- Y5InN6 in P2/m, +2.4% equibiaxial strain in (010), other strain components zero: r2SCAN (remark: without LO-TO splitting) highest optical phonon frequency at Γ 549 cm-1